With r²SCAN+rVV10, we obtain for C18H24O2 in P-1 a minimum C–H interatomic distance of 1.08 Å, a minimum C–O interatomic distance of 1.35 Å and a first-neighbor distance r(C–C) of 1.37 Å.

Calculations on Mg5InGa6 in Immm with r²SCAN yield an imaginary part of the dielectric constant due to interband transitions at 0.5 eV of 110, an imaginary part of the dielectric constant due to interband transitions at 0.75 eV of 53, an imaginary part of the dielectric constant due to interband transitions at 1 eV of 52, an imaginary part of the dielectric constant due to interband transitions at 1.25 eV of 32, an imaginary part of the dielectric constant due to interband transitions at 1.5 eV of 24 and an imaginary part of the dielectric constant due to interband transitions at 2 eV of 23.

Calculations on SmPS in Pnma with r²SCAN yield a m_e* of 0.33 mₑ.

With r²SCAN+rVV10, we obtain for RbPbBi in Imm2 an average atomic basin volume of rubidium from Bader analysis of 29.8 Å^3, an average atomic basin volume of lead from Bader analysis of 38.4 Å^3 and an average atomic basin volume of bismuth from Bader analysis of 43.6 Å^3.